Computed values

Crystal; Space group; System; Method; ΔE_sub [eV]
MgZnO2; R-3m; Bi substituting for Zn, 1 in 8; DFT-PBEsol; 4.13
AgCu7O4; P2/m, No. 10; N_O defect (4-fold site), 1/8 substitution; DFT-PBEsol; 2.34